Calculations on oxygen vacancy containing two hydrogen atoms, low-density amorphous InGaZnO4, 5.53 g/cc (average over sites) with HSE06 hybrid DFT (remark: a learned potential made the glass; not checked against measurements; the RPA puts such levels lower in energy) yield a (0/2+) thermodynamic transition level below the conduction band edge of -0.32 eV and an energy separation EC − ET for the +2/0 transition, each charge state having made any downhill hop of -0.31 eV.
With DD-PBE0, we obtain for V_O defect in amorphous In-Ga-Zn oxide, In/Ga/Zn = 2/1/3 (model 4 (162 atoms/cell)) (remark: a learned potential made the glass; not checked against measurements; corrected for the glass's own relaxation) a (+2/0) charge transition level below the conduction band minimum, between the most stable site of each charge state of -0.22 eV.
With HSE06 (relaxed in HSE06), we obtain for self-trapped holes (peroxide, charge state +2) in amorphous In-Zn-O (In:Zn = 1:1) (on atoms within a few Å of an O site at the top of the valence band, originally bonded to Zn at 1.97 Å, Zn at 2.05 Å, In at 2.15 Å, In at 2.19 Å) (remark: a learned potential made the glass; not checked against measurements, and a related check on crystals missed; one site in one model; includes a lasting rearrangement of the glass) a (0/2+) thermodynamic transition level below the conduction band edge of 1.04 eV and a (0/2+) thermodynamic transition level above the valence band edge of 1.13 eV.
Calculations on interstitial oxygen in amorphous Ga2O3 (site where the 0 charge state forms a peroxide anion, each O coordinated to two Ga, at 2.07 and 2.08 Å for one O and 1.92 and 1.96 Å for the other) with HISS (remark: a learned potential made the glass; not checked against measurements, and a related check on crystals missed; a single hole may be bound too weakly; one site in one model) yield a (-/0) thermodynamic transition level below the conduction band edge of 1.72 eV, a (2-/-) thermodynamic transition level below the conduction band edge of 2.32 eV, a (-/0) thermodynamic transition level above the valence band edge of 2.76 eV and a (2-/-) thermodynamic transition level above the valence band edge of 2.16 eV.
With DD-PBE0, we obtain for nitrogen substituting for oxygen in amorphous indium gallium zinc oxide (In:Ga:Zn = 10:1:1) (parent site O, CN = 3: Ga (1.84 Å), In (2.04 Å), In (2.14 Å)) (remark: a learned potential made the glass; not checked against measurements, and a related check on crystals missed; one site in one model) a (-/+) thermodynamic transition level below the conduction band edge of 0.91 eV and a (-/+) thermodynamic transition level above the valence band edge of 1.79 eV.
Calculations on Cl-doped amorphous Ga-Zn-O (one Cl_O, Ga:Zn = 5:1) (at an O site with original Ga–O bond lengths of 1.87, 1.93 and 1.95 Å) with HISS (remark: a learned potential made the glass; not checked against measurements; one site in one model; includes a lasting rearrangement of the glass) yield a (-/+) thermodynamic transition level below the conduction band edge of 0.29 eV.
With DD-PBE0, we obtain for a hole-induced peroxide defect (self-trapped holes, net charge +2) in amorphous In-Ga-Zn oxide of atomic ratio In:Ga:Zn = 1:3:2 (on atoms no more than a few Å from an O site at the VB top that originally had Zn–O bonds of 1.90 and 1.91 Å and one In–O bond of 2.06 Å) (remark: a learned potential made the glass; not checked against measurements, and a related check on crystals missed; one site in one model) a (0/2+) thermodynamic transition level below the conduction band edge of 2.75 eV and a (0/2+) thermodynamic transition level above the valence band edge of 1.23 eV.
Calculations on fluorine substituting for oxygen in amorphous indium gallium zinc oxide (In:Ga:Zn = 4:1:1) (O site, d(O–In) = 2.05, 2.18, 2.26, 2.46 Å in the pristine structure) with HISS (remark: a learned potential made the glass; not checked against measurements; one site in one model) yield a (-/+) thermodynamic transition level below the conduction band edge of -1.02 eV.
With r2SCAN meta-GGA, we obtain for H_i in a-In-Zn-O (In:Zn = 1:3) (model 6 (153 atoms/cell)) (remark: a learned potential made the glass; not checked against measurements; the RPA puts such levels lower in energy; the trap may ionise in a larger cell) a (+1/-1) charge transition level below the conduction band minimum, between the most stable site of each charge state of -1.39 eV.
With dielectric-dependent range-separated hybrid r²SCAN, we obtain for substrate-free 1L h-BN with one adsorbed Sb atom (remark: the conduction band edge is a weakly bound state; such values missed their lab check) a (0/+) thermodynamic transition level below the conduction band edge of 6.01 eV and a (-/0) thermodynamic transition level below the conduction band edge of 1.44 eV.
Calculations on missing oxygen atom in amorphous In-Ga oxide with an In-to-Ga atomic ratio of 1:2 (model 2 (180 atoms/cell)) with HISS (remark: a learned potential made the glass; not checked against measurements; corrected for the glass's own relaxation) yield a (+2/0) charge transition level below the conduction band minimum, between the most stable site of each charge state of 0.39 eV.
Calculations on a-In-Ga-Zn-O (In:Ga:Zn = 2:1:2) containing an O_i defect (site hosting a peroxo group at defect charge 0, one O having Zn neighbors at 1.99 and 1.99 Å, its partner Zn at 1.96 Å and In at 2.24 Å) with HSE06 hybrid DFT (remark: a learned potential made the glass; not checked against measurements, and a related check on crystals missed; the RPA puts such levels lower in energy; one site in one model) yield a (2-/0) thermodynamic transition level below the conduction band edge of 0.55 eV.